Computed values

compound  functional  remark  effective work function [eV]
crystalline Ir3Al/a-HfSiO4 stack, with 7 interfacial O atoms per nm²  DFT-r2SCAN  a learned potential made the glass; this method failed its lab check  5.348